First-principles data

Task: estimate the r²SCAN+D4, with independent particles result for SbTe in P-3m1.
Answer: 193 nm k value of the film 1.34 and real part of the film's complex refractive index at 193 nm 1.24